Computed values

reduced-density amorphous InGaZnO4 (ρ = 5.53 g cm⁻³), Ga atom (bonded to 4 O; to 5 O without the defect; 2.46 Å from the defect) at an O vacancy (charge +2; the missing O was bonded to 1 In, 2 Ga and 1 Zn; nearest metals In at 2.4 Å, Ga at 2.5 Å, Zn at 2.5 Å, Ga at 2.7 Å and Ga at 3.3 Å) by LAK on r²SCAN geometries (remark: such values missed their lab check; a learned potential made the glass) → ⁷¹Ga quadrupolar coupling constant C_Q 9.4 MHz